Simulation summary

## P2 S8 Ti3 (P-3m1, #164)
r2SCAN+rVV10 results
remark: has imaginary modes
largest imaginary phonon frequency: -27 cm⁻¹
max. phonon frequency: 460 cm⁻¹